Computed values

When an O atom (bonded to 1 In, 1 Ga and 1 Zn at 1.81 to 2.04 Å) in a-InGaZnO4 obtained at a quenching rate of 3 K ps⁻¹ (quenched structure 2, no defects) is calculated with r2SCAN with semicore states (remark: such values missed their lab check; a learned potential made the glass), the electric quadrupole coupling constant C_Q of the O-17 nucleus is 5.85 MHz.

We ran DFT-r2SCAN on an O atom (bonded to 3 Ga and 1 Zn; to 2 Ga and 1 Zn without the defect; 2.76 Å from the defect) at interstitial H (charge -1; as H on metal; nearest metals Zn at 1.7 Å, Zn at 1.7 Å, Zn at 2.4 Å, Zn at 3.1 Å and In at 3.1 Å) in amorphous In-Ga-Zn oxide (In:Ga:Zn = 1:3:2) (remark: such values missed their lab check; a learned potential made the glass; usually not the lowest form at this charge) and found that its electric quadrupole coupling constant C_Q of the O-17 nucleus is 2.96 MHz and its electric field gradient asymmetry parameter is 0.65.

We ran DFT-r2SCAN on an O atom (bonded to 3 In; to 3 In and 1 Zn without the defect; 2.70 Å from the defect) at an O vacancy (charge +2; the missing O was bonded to 2 In and 1 Zn; nearest metals Zn at 2.0 Å, In at 2.4 Å, In at 2.6 Å, In at 3.1 Å and Zn at 3.1 Å) in amorphous oxide with a metal composition of In:Ga:Zn = 4:2:3 (remark: such values missed their lab check; a learned potential made the glass) and found that its electric quadrupole coupling constant C_Q of the O-17 nucleus is 3.76 MHz and its electric field gradient asymmetry parameter is 0.78.

When an O atom (bonded to 2 In, 1 Ga and 1 Zn; 3.00 Å from the defect) at an O vacancy holding two H (charge +2; as one H on metal and a hydroxyl; the missing O was bonded to 3 In and 1 Ga; nearest metals Ga at 1.7 Å, In at 2.3 Å, In at 2.6 Å, In at 2.9 Å and In at 3.3 Å) in amorphous oxide with a metal composition of In:Ga:Zn = 3:1:1 is calculated with LAK on r2SCAN geometries (remark: such values missed their lab check; a learned potential made the glass), the electric quadrupole coupling constant C_Q of the O-17 nucleus is -1.42 MHz.